Computed values

the reaction MoH2Cp2* → MoH2(cyclo[CCHCHCHCH])(Cp)* + H* on Mo(110) precovered with 11.4 H per nm², 1.75 nm² cell / optB88-vdW//rev-vdW-DF2 (remark: the same calculation in rev-vdW-DF2 missed its lab check on clean surfaces' barriers; the barrier may be far too high, as the path may not begin at the reactant's lowest pose) / TS energy vs. gas-phase reactant: -2.20 eV
the reaction O2* → 2 O* on Rh(111) precovered with 1.3 (Cp) per nm², 1.57 nm² cell / RPBE//rev-vdW-DF2 (remark: any barrier to entering the layer is left out) / TS energy vs. gas-phase reactant: -0.87 eV
the reaction Ru(EtCp)(dmpd)* → Ru(cyclo[C(CHCH3)CHCHCHCH])(dmpd)* + H* on Ru(0001) precovered with 3.8 NH per nm², 1.59 nm² cell, dmpd: 2,4-dimethylpentadienyl / optB88-vdW//rev-vdW-DF2 (remark: the same calculation in rev-vdW-DF2 missed its lab check on clean surfaces' barriers; any barrier to entering the layer is left out) / TS energy vs. gas-phase reactant: -0.23 eV
bond-breaking step HCOOH* → HCOO* + H* on fluorine-precovered iridium (111), 11.6 F nm⁻², 1.03 nm² of surface per periodic cell / optB88-vdW//rev-vdW-DF2 (remark: the same calculation in rev-vdW-DF2 missed its lab check on clean surfaces' barriers; the barrier may be too high, as the path starts above the reactants' lowest state; any barrier to entering the layer is left out) / TS energy vs. gas-phase reactant: -0.73 eV
loss of one I atom from adsorbed TiI4 to the Si/Ti-terminated Ti5Si3(0001) surface, leaving TiI3* and I* / optB88-vdW//rev-vdW-DF2 (remark: the same calculation in rev-vdW-DF2 missed its lab check; the program warned about an electronic state; the barrier may be far too high, as the path may not begin at the reactant's lowest pose; it probably has a faster way to split) / TS energy vs. gas-phase reactant: -2.83 eV
SiF3I* → SiF3* + I* on the Si-terminated tetragonal MoSi2(112) surface / RPBE//rev-vdW-DF2 / TS energy vs. gas-phase reactant: 0.62 eV
the reaction SiBr2* → SiBr* + Br* on Si-terminated C54-TiSi2(111) precovered with 17.6 Si per nm², 1.36 nm² cell / RPBE//rev-vdW-DF2 (remark: the layer has a lower arrangement that the search missed; the barrier may be far too high, as the path may not begin at the reactant's lowest pose; the surface itself rearranges; the layer rearranges into a lower form than its reference; the search may have missed a lower arrangement of the layer) / TS energy vs. gas-phase reactant: -1.76 eV
the reaction Cu(iPr-amd)* → Cu* + iPr-amd* on Al-terminated θ-CuAl2(001) precovered with 21.9 Cu per nm², 1.83 nm² cell, iPr-amd: N,N'-diisopropylacetamidinate / r²SCAN+rVV10//rev-vdW-DF2 (remark: the same calculation in rev-vdW-DF2 missed its lab check on clean surfaces' barriers; the saddle has no imaginary mode on a rigid slab; the surface itself rearranges; counts from the reactant's rearranged layer; the layer is metastable) / TS energy vs. gas-phase reactant: -5.04 eV / change in transition-state energy from the clean surface, with both energies relative to the gas: -1.10 eV